Computed values

BaHSBr in P6_3mc, at the lattice parameters of BaHSI by PBEsol → static dielectric constant 9.2
ordered In0.2Al0.8P in Imm2, under +6.75% shear between [100] and [001] by r2SCAN → static dielectric constant 10.2
BeHgMg2S4 in R3m by r2SCAN → static dielectric constant 10.0
IGZO in R3m by r2SCAN+D3(BJ) → static dielectric constant 10.4
TlGaMgSe2Te2 in C2 by r2SCAN (remark: doubtful) → static dielectric constant 13.6
SrBO3 in P1 by PBEsol → static dielectric constant 7.4
magnesium orthovanadate in Cmce by PBEsol → static dielectric constant 9.4; vs measured: static permittivity = 9.4 (ceramic, microwave frequency)
ScGa4YN6 in P3m1 by r2SCAN → static dielectric constant 12.0